Computed values

## nitrogen dangling bond with two Si neighbours and one Ga neighbour plus an added F atom, near the interface of Si3N4 grown on the polar faces of Al0.25Ga0.75N, 1.1 Å into a-Si3N4 from interface 1, where Si3N4 meets the metal-polar (0001) face of Al0.25Ga0.75N
DFT-r2SCAN results
remark: one site in one model; one charge is only metastable; the glass itself may hold the carrier; a lower structure may be missing; the passivant doesn't stay bonded at the defect; the defect moves or rebonds away from this site; a nearby site is lower; a lower state of another sort isn't counted; the same calculation in HSE06 missed its lab check
defect transition level (0/-1) above E_V of Al0.25Ga0.75N: 0.47 eV

## V_O near the SiO2/Al0.25Ga0.75N interface on the polar faces of Al0.25Ga0.75N, 1.4 Å into amorphous SiO2 from interface 1 (metal-polar Al0.25Ga0.75N(0001)/SiO2), site bonded to 1 Ga and 2 Si
TASK results
remark: one site in one model; a metastable level in HSE06; includes a wider rearrangement of the stack; the carrier is trapped on other atoms nearby; not converged with the cell's size; the same calculation in HSE06 missed its lab check
defect transition level (+2/+1) above E_V of Al0.25Ga0.75N: 2.24 eV
defect transition level (+1/0) above E_V of Al0.25Ga0.75N: 2.58 eV

## aluminum vacancy (V_Al) in the vicinity of the Al2O3/Al0.25Ga0.75N(0001) interface, 0.8 Å deep in Al0.25Ga0.75N from interface 1, the Ga-polar (0001) face of Al0.25Ga0.75N in contact with Al2O3, coordinated by 3 N and 1 O
DFT-r2SCAN results
remark: one site in one model; the same calculation in HSE06 missed its lab check
defect transition level (-1/-2) above E_V of Al0.25Ga0.75N: 1.34 eV
defect transition level (-2/-3) above E_V of Al0.25Ga0.75N: 1.90 eV